Relaxed structures from a DFT study of P substituting for Si at the coincidence interface of C54 TiSi2(001) with N-terminated TiN(111)

They can include metastable forms and reference structures, such as a clean host or a free molecule. Learned potentials proposed many of the starting structures, and made any amorphous part.

A periodic cell (N76PSi79Ti97), relaxed in r2SCAN with the first 59 atoms held:
253
Lattice="11.873 4.1324 0 2.3153 12.3972 0 0.3063 0.0938 21.0042" pbc="T T T"
Ti 1.578 0.713 17.341
Ti 7.681 5.336 17.333
Ti 9.275 7.725 17.336
Ti 6.421 7.929 17.324
Ti 3.5 8.15 17.324
Ti 5.175 10.5 17.3
Ti 6.746 12.921 17.267
Ti 6.043 2.951 17.36
Ti 3.167 3.127 17.389
Ti 10.599 5.1 17.385
Ti 4.798 5.538 17.368
Ti 1.856 5.755 17.435
Ti 12.162 7.48 17.368
Ti 10.864 10.109 17.398
Ti 7.993 10.312 17.367
Ti 2.295 10.737 17.427
Ti 12.488 12.507 17.434
Ti 9.603 12.75 17.401
Ti 11.27 15.127 17.386
N 4.554 2.164 18.408
N 10.671 6.753 18.432
N 7.794 7.007 18.414
N 2.052 7.411 18.446
N 1.678 2.338 18.463
N 6.182 4.607 18.523
N 6.521 9.55 18.486
N 5.36 12.186 18.52
N 9.073 4.479 18.644
N 9.327 9.389 18.632
N 3.772 9.729 18.599
N 10.901 11.841 18.568
N 8.017 12.063 18.587
N 9.78 14.42 18.577
N 14.333 16.489 18.624
N 12.162 9.112 18.674
N 12.675 14.261 18.685
N 3.288 4.793 19.037
N 4.884 7.175 19.005
Ti 4.228 11.303 19.947
Si 6.691 12.444 19.869
Si 4.202 8.616 19.964
Ti 9.151 11.1 19.983
Si 9.044 5.598 20.117
Ti 6.818 7.095 20.14
Ti 11.35 15.359 20.13
Si 1.913 1.937 20.195
Ti 4.386 2.995 20.168
Si 6.701 4.378 20.225
Si 4.327 5.831 20.167
Ti 11.506 7.205 20.189
Si 9.211 8.439 20.199
Si 6.61 9.917 20.213
Si 9.079 14.273 20.209
Si 11.72 4.642 20.271
Ti 1.909 7.104 20.342
Si 11.635 9.757 20.302
Si 11.436 12.152 20.262
Si 13.279 13.705 20.264
Si 2.072 4.324 20.4
Ti 2.783 9.035 1.212
Si 7.546 11.797 1.238
Ti 5.229 13.217 1.191
Ti 9.966 4.917 1.283
Ti 5.219 4.972 1.306
Si 5.184 7.681 1.317
Ti 7.577 9.048 1.261
Si 5.208 10.551 1.279
Si 2.753 11.758 1.269
Ti 9.924 13.169 1.271
Si 12.338 14.642 1.348
Si 0.544 2.237 1.41
Si 5.255 2.202 1.386
Si 7.541 3.509 1.367
Si 2.882 3.565 1.396
Si 2.921 6.314 1.375
Si 7.666 6.326 1.361
Si 9.931 7.629 1.381
Si 9.975 10.416 1.351
Ti 12.387 9.069 1.46
Si 12.268 11.748 1.511
Si 2.88 2.165 3.436
Si 7.601 7.64 3.44
Ti 5.199 9.087 3.406
Si 2.867 10.467 3.396
Si 7.587 10.47 3.416
Si 5.179 11.802 3.42
Ti 0.497 0.776 3.451
Si 5.207 3.532 3.451
Si 9.905 3.541 3.491
Ti 2.837 4.937 3.511
Ti 7.581 4.913 3.507
Si 9.981 6.315 3.476
Si 5.218 6.36 3.505
Si 12.302 7.634 3.516
Si 2.801 7.662 3.499
Ti 9.982 9.034 3.491
Si 9.931 11.766 3.482
Ti 7.549 13.187 3.482
Ti 12.335 13.211 3.529
Si 9.974 14.566 3.482
Si 12.398 10.482 3.583
Si 11.065 5.441 5.524
Si 6.389 8.265 5.45
Si 3.957 9.805 5.514
Si 8.784 9.808 5.491
Si 4.123 12.567 5.519
Si 3.976 1.552 5.646
Ti 1.591 2.815 5.631
Ti 6.421 2.846 5.637
Si 4.007 4.055 5.564
Si 1.597 5.448 5.64
Si 6.308 5.523 5.617
Si 11.183 8.395 5.641
Si 1.808 8.537 5.648
Si 8.771 12.531 5.603
Ti 13.511 15.234 5.606
Si 8.799 4.245 5.651
Ti 8.765 6.981 5.675
Ti 11.148 11.031 5.745
Ti 6.401 11.076 5.668
Si 11.092 13.82 5.685
Ti 4.012 7.066 5.793
Si 7.726 8.897 7.344
Si 10.933 6.793 7.509
Si 5.107 9.106 7.523
Si 13.233 11.184 7.529
Si 11.169 4.139 7.709
Si 4.122 4.993 7.712
Ti 6.303 6.924 7.72
Ti 8.851 11.044 7.687
Ti 3.977 11.318 7.666
Si 1.776 4.124 7.833
Si 11.102 12.482 7.826
Si 8.951 13.757 7.769
Ti 11.098 15.241 7.828
Si 6.562 4.335 7.874
Si 8.641 5.553 7.889
Si 13.456 14.046 7.899
Si 11.163 9.526 7.968
Si 1.593 1.683 8.097
Si 4.273 1.654 8.063
P 6.391 11.79 8.12
Si 3.687 7.303 8.492
Si 3.473 9.626 9.437
Si 8.148 7.145 9.539
Si 9.364 9.197 9.489
Si 5.824 8.196 9.848
Ti 3.163 3.127 9.928
Ti 10.506 5.127 9.934
Ti 1.894 5.794 9.873
Ti 12.142 7.563 9.921
Si 7.49 10.824 9.861
Ti 6.06 2.899 9.984
Ti 4.963 5.557 9.985
Si 3.887 12.232 9.97
Ti 12.524 12.596 9.98
Ti 9.68 12.662 9.983
Si 11.316 15.158 10.271
N 6.582 9.562 10.784
N 12.017 4.199 11.036
N 3.334 4.864 11.026
N 4.556 2.234 11.132
N 1.688 2.502 11.149
N 10.711 6.755 11.098
N 1.978 7.438 11.121
N 12.319 9.167 11.131
N 11.035 11.824 11.146
N 8.109 11.926 11.098
N 9.822 14.405 11.139
N 9.125 4.297 11.198
N 6.217 4.558 11.165
N 7.849 6.971 11.245
N 5.039 7.262 11.155
N 9.434 9.39 11.226
N 3.609 9.791 11.19
N 5.145 12.216 11.187
N 12.553 14.214 11.194
Ti 3.067 1.508 12.284
Ti 9.256 6.035 12.328
Ti 3.37 6.523 12.287
Ti 10.837 8.416 12.308
Ti 2.123 9.062 12.338
Ti 12.341 10.817 12.313
Ti 6.577 11.323 12.34
Ti 8.199 13.666 12.316
Ti 7.534 3.684 12.402
Ti 4.654 3.921 12.392
Ti 1.857 4.143 12.376
Ti 12.139 5.853 12.352
Ti 6.347 6.216 12.369
Ti 7.937 8.652 12.37
Ti 4.987 8.886 12.387
Ti 9.565 11.044 12.367
Ti 3.716 11.468 12.434
Ti 12.836 15.809 12.446
Ti 11.099 13.436 12.486
N 1.573 0.767 13.631
N 6.054 2.935 13.613
N 3.175 3.159 13.627
N 10.604 5.108 13.611
N 7.715 5.317 13.629
N 4.79 5.558 13.614
N 1.916 5.787 13.618
N 12.196 7.522 13.608
N 9.306 7.711 13.599
N 6.419 7.929 13.591
N 3.518 8.145 13.601
N 10.902 10.097 13.636
N 8.009 10.323 13.575
N 5.141 10.532 13.599
N 12.506 12.486 13.641
N 9.607 12.719 13.63
N 6.734 12.944 13.59
N 2.262 10.72 13.661
N 11.277 15.115 13.669
Ti 4.559 2.226 14.841
Ti 7.778 6.98 14.847
Ti 4.924 7.197 14.833
Ti 8.147 11.965 14.825
Ti 5.243 12.19 14.824
Ti 1.68 2.442 14.871
Ti 11.931 4.158 14.912
Ti 9.084 4.378 14.877
Ti 6.182 4.593 14.915
Ti 3.31 4.834 14.9
Ti 10.678 6.769 14.866
Ti 2.032 7.407 14.908
Ti 12.288 9.172 14.882
Ti 9.4 9.393 14.852
Ti 6.518 9.591 14.855
Ti 3.641 9.823 14.861
Ti 11.016 11.777 14.935
Ti 12.657 14.163 14.909
Ti 9.768 14.385 14.885
N 6.643 11.255 16.049
N 3.059 1.49 16.077
N 7.576 3.65 16.122
N 4.667 3.88 16.125
N 1.799 4.102 16.133
N 12.07 5.823 16.112
N 9.189 6.046 16.116
N 6.273 6.253 16.112
N 3.404 6.474 16.145
N 10.787 8.459 16.109
N 7.893 8.653 16.078
N 5.024 8.846 16.074
N 9.5 11.057 16.145
N 3.77 11.462 16.125
N 8.258 13.67 16.08
N 2.137 9.078 16.151
N 12.398 10.832 16.164
N 11.132 13.452 16.156
N 12.775 15.82 16.157

A periodic cell (N76PSi79Ti97), relaxed in r2SCAN with the first 59 atoms held:
253
Lattice="11.873 4.1324 0 2.3153 12.3972 0 0.3063 0.0938 21.0042" pbc="T T T"
Ti 1.578 0.713 17.341
Ti 7.681 5.336 17.333
Ti 9.275 7.725 17.336
Ti 6.421 7.929 17.324
Ti 3.5 8.15 17.324
Ti 5.175 10.5 17.3
Ti 6.746 12.921 17.267
Ti 6.043 2.951 17.36
Ti 3.167 3.127 17.389
Ti 10.599 5.1 17.385
Ti 4.798 5.538 17.368
Ti 1.856 5.755 17.435
Ti 12.162 7.48 17.368
Ti 10.864 10.109 17.398
Ti 7.993 10.312 17.367
Ti 2.295 10.737 17.427
Ti 12.488 12.507 17.434
Ti 9.603 12.75 17.401
Ti 11.27 15.127 17.386
N 4.554 2.164 18.408
N 10.671 6.753 18.432
N 7.794 7.007 18.414
N 2.052 7.411 18.446
N 1.678 2.338 18.463
N 6.182 4.607 18.523
N 6.521 9.55 18.486
N 5.36 12.186 18.52
N 9.073 4.479 18.644
N 9.327 9.389 18.632
N 3.772 9.729 18.599
N 10.901 11.841 18.568
N 8.017 12.063 18.587
N 9.78 14.42 18.577
N 14.333 16.489 18.624
N 12.162 9.112 18.674
N 12.675 14.261 18.685
N 3.288 4.793 19.037
N 4.884 7.175 19.005
Ti 4.228 11.303 19.947
Si 6.691 12.444 19.869
Si 4.202 8.616 19.964
Ti 9.151 11.1 19.983
Si 9.044 5.598 20.117
Ti 6.818 7.095 20.14
Ti 11.35 15.359 20.13
Si 1.913 1.937 20.195
Ti 4.386 2.995 20.168
Si 6.701 4.378 20.225
Si 4.327 5.831 20.167
Ti 11.506 7.205 20.189
Si 9.211 8.439 20.199
Si 6.61 9.917 20.213
Si 9.079 14.273 20.209
Si 11.72 4.642 20.271
Ti 1.909 7.104 20.342
Si 11.635 9.757 20.302
Si 11.436 12.152 20.262
Si 13.279 13.705 20.264
Si 2.072 4.324 20.4
Ti 2.784 9.045 1.195
Si 7.548 11.789 1.209
Ti 5.23 13.224 1.185
Ti 9.968 4.928 1.277
Ti 5.221 4.974 1.293
Si 5.184 7.695 1.3
Ti 7.58 9.05 1.26
Si 9.976 10.418 1.349
Si 5.194 10.543 1.271
Si 2.744 11.751 1.272
Ti 9.925 13.178 1.27
Si 12.337 14.652 1.346
Si 5.262 2.238 1.387
Si 0.54 2.253 1.406
Si 7.545 3.523 1.365
Si 2.888 3.586 1.388
Si 2.918 6.313 1.365
Si 7.675 6.345 1.367
Si 9.937 7.643 1.377
Ti 12.39 9.075 1.458
Si 12.266 11.752 1.513
Ti 0.476 0.779 3.431
Si 2.815 2.181 3.398
Si 2.782 7.68 3.442
Ti 5.204 9.088 3.41
Si 2.883 10.451 3.409
Si 7.607 10.476 3.401
Si 5.204 11.826 3.39
Ti 7.559 13.18 3.422
Si 5.16 3.553 3.484
Si 9.886 3.559 3.485
Ti 2.836 4.947 3.513
Ti 7.576 4.927 3.501
Si 9.983 6.332 3.461
Si 5.253 6.358 3.45
Si 12.311 7.645 3.534
Si 7.586 7.668 3.471
Ti 9.989 9.047 3.494
Si 9.937 11.777 3.484
Ti 12.314 13.231 3.525
Si 9.949 14.596 3.49
Si 12.392 10.483 3.589
Si 4.04 1.711 5.391
Si 4 12.409 5.435
Si 11.054 5.46 5.506
Si 6.376 8.337 5.513
Si 8.79 9.826 5.503
Si 6.293 5.561 5.612
Ti 4.035 7.067 5.611
Si 1.803 8.514 5.608
Si 11.222 8.456 5.64
Si 4.001 9.745 5.569
Ti 6.414 11.15 5.602
Si 8.766 12.563 5.605
Ti 13.499 15.234 5.577
Ti 1.601 2.833 5.67
Ti 6.364 2.896 5.71
Si 4.002 4.268 5.705
Si 8.779 4.259 5.651
Si 1.621 5.512 5.66
Ti 8.804 6.993 5.659
Si 11.073 13.85 5.681
Ti 11.153 11.078 5.755
Si 7.797 8.853 7.365
Si 5.501 13.407 7.39
Si 10.887 6.907 7.457
Si 13.15 11.335 7.601
Si 11.097 4.147 7.654
Ti 6.332 6.96 7.706
Ti 8.809 11.073 7.706
Ti 3.936 11.269 7.651
Si 2.254 4.076 7.819
Si 4.515 8.719 7.787
Si 11.019 12.543 7.833
Si 8.833 13.783 7.827
Ti 11.084 15.253 7.837
Si 4.664 2.986 7.875
Si 6.613 4.427 7.908
Si 8.7 5.59 7.876
Si 3.617 6.257 7.907
Si 13.415 14.036 7.867
Si 11.266 9.607 8.021
P 6.326 11.389 8.073
Si 1.084 1.528 8.287
Si 8.167 7.152 9.535
Si 9.422 9.189 9.482
Si 3.274 9.706 9.529
Si 5.839 8.175 9.826
Ti 10.527 5.146 9.921
Ti 1.876 5.791 9.858
Ti 12.135 7.561 9.864
Si 7.538 10.775 9.905
Ti 6.103 2.924 10.027
Ti 3.18 3.057 10.002
Ti 4.947 5.53 9.974
Si 3.871 12.192 10.017
Ti 12.535 12.614 9.968
Ti 9.662 12.674 10
Si 11.324 15.173 10.281
N 6.576 9.535 10.781
N 3.331 4.836 11.016
N 4.583 2.212 11.138
N 12.006 4.172 11.075
N 10.725 6.762 11.093
N 5.011 7.242 11.096
N 1.99 7.433 11.093
N 12.329 9.161 11.134
N 8.103 11.914 11.118
N 1.686 2.482 11.172
N 9.135 4.304 11.206
N 6.219 4.581 11.166
N 7.855 6.974 11.239
N 9.433 9.394 11.224
N 3.609 9.791 11.242
N 11.031 11.827 11.154
N 5.147 12.196 11.2
N 12.555 14.22 11.207
N 9.843 14.4 11.166
Ti 3.075 1.488 12.312
Ti 9.262 6.034 12.318
Ti 3.367 6.513 12.261
Ti 10.85 8.417 12.297
Ti 12.342 10.824 12.307
Ti 8.21 13.66 12.334
Ti 7.535 3.691 12.411
Ti 4.662 3.919 12.403
Ti 1.866 4.142 12.361
Ti 12.146 5.855 12.353
Ti 6.352 6.225 12.371
Ti 7.944 8.645 12.375
Ti 4.991 8.864 12.382
Ti 2.116 9.048 12.358
Ti 9.568 11.04 12.373
Ti 6.577 11.315 12.355
Ti 3.723 11.457 12.469
Ti 11.101 13.433 12.487
Ti 12.834 15.807 12.461
N 1.573 0.764 13.641
N 6.057 2.933 13.621
N 3.177 3.157 13.63
N 10.603 5.109 13.615
N 7.718 5.321 13.629
N 4.789 5.558 13.609
N 1.917 5.783 13.614
N 12.198 7.52 13.608
N 9.312 7.711 13.597
N 6.417 7.927 13.587
N 3.519 8.135 13.6
N 10.908 10.093 13.634
N 8.014 10.317 13.581
N 5.143 10.52 13.609
N 12.507 12.479 13.647
N 9.612 12.714 13.641
N 6.74 12.937 13.602
N 2.259 10.716 13.674
N 11.277 15.114 13.676
Ti 4.563 2.223 14.848
Ti 7.775 6.979 14.841
Ti 4.923 7.191 14.831
Ti 8.146 11.96 14.832
Ti 5.243 12.187 14.837
Ti 1.678 2.44 14.876
Ti 11.931 4.157 14.921
Ti 9.08 4.379 14.881
Ti 6.181 4.592 14.916
Ti 3.311 4.83 14.9
Ti 10.672 6.766 14.866
Ti 2.034 7.401 14.912
Ti 12.289 9.167 14.879
Ti 9.403 9.39 14.856
Ti 6.517 9.583 14.851
Ti 3.64 9.818 14.87
Ti 11.021 11.771 14.936
Ti 12.658 14.155 14.917
Ti 9.772 14.387 14.891
N 3.06 1.489 16.078
N 7.575 3.65 16.123
N 4.668 3.879 16.125
N 1.799 4.102 16.134
N 12.069 5.824 16.113
N 9.188 6.047 16.117
N 6.273 6.253 16.112
N 3.405 6.471 16.146
N 10.789 8.457 16.109
N 7.894 8.652 16.08
N 5.025 8.841 16.076
N 9.501 11.056 16.147
N 6.644 11.249 16.052
N 3.77 11.459 16.13
N 8.259 13.668 16.083
N 2.137 9.074 16.155
N 12.399 10.827 16.166
N 11.131 13.449 16.159
N 12.772 15.819 16.157

A periodic cell (N76PSi79Ti97), relaxed in r2SCAN with the first 59 atoms held:
253
Lattice="11.873 4.1324 0 2.3153 12.3972 0 0.3063 0.0938 21.0042" pbc="T T T"
Ti 1.578 0.713 17.341
Ti 7.681 5.336 17.333
Ti 9.275 7.725 17.336
Ti 6.421 7.929 17.324
Ti 3.5 8.15 17.324
Ti 5.175 10.5 17.3
Ti 6.746 12.921 17.267
Ti 6.043 2.951 17.36
Ti 3.167 3.127 17.389
Ti 10.599 5.1 17.385
Ti 4.798 5.538 17.368
Ti 1.856 5.755 17.435
Ti 12.162 7.48 17.368
Ti 10.864 10.109 17.398
Ti 7.993 10.312 17.367
Ti 2.295 10.737 17.427
Ti 12.488 12.507 17.434
Ti 9.603 12.75 17.401
Ti 11.27 15.127 17.386
N 4.554 2.164 18.408
N 10.671 6.753 18.432
N 7.794 7.007 18.414
N 2.052 7.411 18.446
N 1.678 2.338 18.463
N 6.182 4.607 18.523
N 6.521 9.55 18.486
N 5.36 12.186 18.52
N 9.073 4.479 18.644
N 9.327 9.389 18.632
N 3.772 9.729 18.599
N 10.901 11.841 18.568
N 8.017 12.063 18.587
N 9.78 14.42 18.577
N 14.333 16.489 18.624
N 12.162 9.112 18.674
N 12.675 14.261 18.685
N 3.288 4.793 19.037
N 4.884 7.175 19.005
Ti 4.228 11.303 19.947
Si 6.691 12.444 19.869
Si 4.202 8.616 19.964
Ti 9.151 11.1 19.983
Si 9.044 5.598 20.117
Ti 6.818 7.095 20.14
Ti 11.35 15.359 20.13
Si 1.913 1.937 20.195
Ti 4.386 2.995 20.168
Si 6.701 4.378 20.225
Si 4.327 5.831 20.167
Ti 11.506 7.205 20.189
Si 9.211 8.439 20.199
Si 6.61 9.917 20.213
Si 9.079 14.273 20.209
Si 11.72 4.642 20.271
Ti 1.909 7.104 20.342
Si 11.635 9.757 20.302
Si 11.436 12.152 20.262
Si 13.279 13.705 20.264
Si 2.072 4.324 20.4
Ti 2.79 9.058 1.202
Ti 7.586 9.057 1.25
Si 7.555 11.816 1.222
Ti 5.238 13.245 1.177
Ti 9.977 4.938 1.285
Ti 5.226 4.981 1.307
Si 5.193 7.701 1.302
Si 9.973 10.431 1.342
Si 5.206 10.567 1.267
Si 2.755 11.772 1.278
Ti 9.938 13.194 1.273
Si 12.347 14.672 1.334
Si 5.273 2.24 1.402
Si 0.556 2.258 1.42
Si 7.548 3.538 1.37
Si 2.883 3.58 1.403
Si 2.924 6.318 1.362
Si 7.68 6.347 1.364
Si 9.94 7.64 1.385
Ti 12.393 9.081 1.46
Si 12.281 11.757 1.504
Si 2.812 7.692 3.44
Ti 5.222 9.107 3.391
Si 2.881 10.474 3.422
Si 7.638 10.484 3.356
Si 5.157 11.852 3.363
Ti 0.497 0.792 3.459
Si 2.9 2.196 3.457
Si 5.173 3.552 3.502
Si 9.908 3.552 3.487
Ti 7.593 4.944 3.511
Ti 2.845 4.964 3.517
Si 10.016 6.33 3.487
Si 5.262 6.384 3.474
Si 7.596 7.665 3.452
Si 12.305 7.668 3.549
Ti 9.995 9.063 3.485
Si 9.962 11.791 3.486
Ti 7.557 13.202 3.473
Ti 12.313 13.248 3.486
Si 9.959 14.613 3.494
Si 12.396 10.498 3.575
Si 6.454 8.415 5.513
Si 1.816 8.593 5.514
Si 4.032 9.795 5.535
Si 8.771 9.803 5.533
Ti 6.434 11.2 5.475
Si 4.114 12.532 5.531
Si 3.957 1.501 5.646
Ti 1.623 2.827 5.64
Si 8.809 4.257 5.632
Si 1.561 5.474 5.641
Si 11.112 5.491 5.564
Si 6.32 5.578 5.631
Si 8.823 12.554 5.601
Ti 13.512 15.286 5.64
Ti 6.373 2.88 5.707
Si 4.019 4.265 5.674
Ti 8.819 6.991 5.668
Ti 4.017 7.063 5.667
Si 11.189 8.51 5.66
Ti 11.184 11.112 5.736
Si 11.118 13.883 5.662
Si 1.774 7.197 7.44
Si 11.107 6.896 7.47
Si 6.325 9.79 7.523
Si 8.422 8.555 7.606
Ti 6.364 7.05 7.704
Ti 8.754 11.072 7.713
Ti 3.976 11.222 7.668
Si 4.649 2.966 7.793
P 11.228 3.988 7.811
Si 3.786 5.696 7.791
Si 11.055 12.61 7.783
Si 8.836 13.772 7.824
Ti 11.163 15.28 7.832
Si 2.367 1.547 7.872
Si 1.719 4 7.875
Si 6.613 4.428 7.893
Si 8.719 5.561 7.851
Si 4.285 8.579 7.857
Si 6.409 12.178 7.887
Si 13.468 13.934 7.866
Si 11.463 10.251 8.319
Si 9.623 9.306 9.503
Si 8.096 7.046 9.556
Si 3.263 9.741 9.586
Ti 1.881 5.789 9.823
Si 5.751 8.214 9.846
Si 7.414 10.863 9.831
Ti 10.491 5.084 9.909
Si 3.919 12.28 9.943
Ti 12.57 12.532 9.905
Ti 6.103 2.908 10.01
Ti 3.183 3.083 9.954
Ti 4.984 5.544 9.998
Ti 12.105 7.571 9.958
Ti 9.677 12.63 9.994
Si 11.327 15.13 10.284
N 6.544 9.563 10.77
N 12.027 4.194 11.015
N 3.346 4.839 11.018
N 4.577 2.215 11.112
N 1.67 2.478 11.125
N 10.699 6.722 11.105
N 5.003 7.241 11.122
N 2.007 7.415 11.095
N 12.329 9.141 11.132
N 8.102 11.911 11.105
N 9.84 14.384 11.15
N 9.129 4.284 11.194
N 6.227 4.57 11.165
N 7.85 6.977 11.246
N 9.408 9.376 11.225
N 11.026 11.816 11.18
N 5.149 12.208 11.182
N 12.548 14.188 11.208
N 3.607 9.793 11.281
Ti 3.074 1.505 12.296
Ti 12.138 5.852 12.344
Ti 9.263 6.022 12.33
Ti 3.363 6.509 12.265
Ti 10.828 8.402 12.326
Ti 2.096 9.038 12.349
Ti 12.34 10.802 12.303
Ti 6.571 11.315 12.338
Ti 8.202 13.651 12.324
Ti 7.534 3.679 12.409
Ti 4.671 3.912 12.397
Ti 1.874 4.136 12.357
Ti 6.342 6.216 12.393
Ti 7.931 8.648 12.36
Ti 4.986 8.861 12.405
Ti 9.546 11.028 12.377
Ti 3.718 11.471 12.434
Ti 11.097 13.417 12.481
Ti 12.835 15.8 12.454
N 1.571 0.763 13.631
N 6.057 2.925 13.617
N 3.176 3.152 13.623
N 10.603 5.1 13.613
N 7.714 5.31 13.633
N 4.787 5.553 13.612
N 1.912 5.776 13.614
N 12.199 7.512 13.606
N 9.302 7.705 13.599
N 6.412 7.925 13.596
N 3.512 8.131 13.604
N 10.903 10.089 13.635
N 8.004 10.315 13.578
N 5.135 10.528 13.606
N 12.503 12.474 13.645
N 9.607 12.707 13.636
N 6.735 12.935 13.594
N 2.26 10.713 13.665
N 11.278 15.108 13.67
Ti 4.558 2.221 14.838
Ti 7.773 6.977 14.841
Ti 4.919 7.187 14.842
Ti 8.143 11.959 14.83
Ti 5.241 12.19 14.831
Ti 1.674 2.436 14.875
Ti 11.928 4.154 14.915
Ti 9.079 4.373 14.88
Ti 6.177 4.587 14.916
Ti 3.307 4.824 14.892
Ti 10.671 6.757 14.867
Ti 2.031 7.398 14.912
Ti 12.286 9.161 14.88
Ti 9.4 9.386 14.857
Ti 6.519 9.585 14.852
Ti 3.635 9.821 14.867
Ti 11.018 11.768 14.933
Ti 12.655 14.157 14.916
Ti 9.767 14.384 14.888
N 3.059 1.489 16.076
N 7.575 3.647 16.124
N 4.665 3.877 16.125
N 1.798 4.1 16.133
N 12.068 5.821 16.113
N 9.186 6.045 16.119
N 6.273 6.25 16.113
N 3.402 6.467 16.147
N 10.787 8.454 16.108
N 7.892 8.65 16.079
N 5.022 8.842 16.075
N 9.499 11.054 16.146
N 6.641 11.25 16.051
N 3.769 11.461 16.127
N 8.257 13.668 16.08
N 2.135 9.072 16.153
N 12.396 10.825 16.166
N 11.129 13.447 16.157
N 12.772 15.819 16.156
